{"formula": "CuIr3Mg4", "sg": "I4/mmm", "xc": "r2SCAN", "cell volume per atom [Å³ per atom]": 15}
{"formula": "CdSrCsBr5", "sg": "C2/c", "xc": "r2SCAN+rVV10 shifted to the HSE06 gap", "zero-frequency electronic refractive index": 1.71, "optical dielectric constant": 2.94, "index of refraction at 589 nm": 1.75, "long-wavelength birefringence": 0.029, "birefringence (λ = 589 nm)": 0.032, "Abbe number (ν_d)": 30}
{"formula": "Nb3SeBr7", "sg": "P3m1", "xc": "r2SCAN+rVV10 shifted to the HSE06 gap", "refractive index at 589 nm (E ⊥ c)": 2.45, "index of refraction along c at a wavelength of 589 nm": 3.07}
{"formula": "TlFr4F5", "sg": "I4", "xc": "r2SCAN", "effective hole mass parallel to the ab plane [m₀]": 22, "effective hole mass along the crystallographic c axis [m₀]": 1.4}
{"formula": "ZnBaSb2", "sg": "I4/mmm", "xc": "r2SCAN+rVV10", "number of electrons in occupied 5p states per Ba atom": 6.0, "centroid of the occupied Ba 5p PDOS (E_F = 0) [eV]": -13.69, "number of electrons in occupied 3d states per Zn atom": 10, "centroid of the occupied Zn 3d PDOS (E_F = 0) [eV]": -7.74, "number of electrons in occupied 5s states per Sb atom": 1.8, "centroid of the occupied Sb 5s PDOS (E_F = 0) [eV]": -9.09}
{"formula": "BaVO5SeF", "sg": "Pbca", "xc": "r2SCAN", "distance between the nearest vanadium and oxygen atoms [Å]": 1.63, "distance between the nearest selenium and oxygen atoms [Å]": 1.66, "distance between the nearest vanadium and fluorine atoms [Å]": 2.02, "distance between the nearest barium and fluorine atoms [Å]": 2.63}
{"formula": "C25H28N2O12S2", "sg": "P1", "xc": "r2SCAN+rVV10", "energy spacing of the two uppermost valence bands [eV]": 0.29}
{"formula": "Ni2Y5", "sg": "C2/c", "xc": "r2SCAN", "distance between the nearest yttrium and nickel atoms [Å]": 2.71}
{"formula": "RhY4SeS2", "sg": "P2/m", "xc": "r2SCAN", "interband contribution to ε_2 at 0.5 eV": 45, "interband contribution to ε_2 at 0.75 eV": 25, "interband contribution to ε_2 at 1 eV": 13, "interband contribution to ε_2 at 1.25 eV": 7.6, "interband contribution to ε_2 at 1.5 eV": 5.0, "interband contribution to ε_2 at 2 eV": 6.0}
{"formula": "Hg2NaO2Cl", "sg": "P6222", "xc": "HSE06", "computed direct gap E_g^dir [eV]": 3.58, "computed SOC-corrected band gap [eV]": 3.32, "computed minimum direct band gap with spin-orbit coupling [eV]": 3.53}
{"formula": "Ba7Nb(BO3)6", "sg": "R-3", "xc": "HSE06", "largest absolute integrated magnetization in any Nb atomic sphere [μB]": 0.52}
{"formula": "B11 AgTi", "xc": "r2SCAN", "dip position in the reflection spectrum [nm]": 440, "reflectivity at the bottom of the spectral dip [%]": 47}
{"formula": "BaBS3", "sg": "P1", "xc": "r2SCAN+rVV10", "distance between the nearest boron and sulfur atoms [Å]": 1.77, "first-neighbor distance r(S–S) [Å]": 2.08, "distance between the nearest barium and sulfur atoms [Å]": 3.05}
{"formula": "C16H12N2", "sg": "P21/c", "xc": "r2SCAN", "r2SCAN band gap without spin-orbit coupling [eV]": 2.42}
{"formula": "Mg2InSn", "sg": "P4/mmm", "xc": "r2SCAN", "partial DOS of In 5s states at E_F per eV and In atom": 0.14, "partial DOS of In 5p states at E_F per eV and In atom": 0.37, "partial DOS of Sn 5s states at E_F per eV and Sn atom": 0.069, "partial DOS of Sn 5p states at E_F per eV and Sn atom": 0.44}
{"formula": "Y3AsTe2", "sg": "P-3m1", "xc": "r2SCAN+rVV10", "bulk modulus B_0 [GPa]": 72}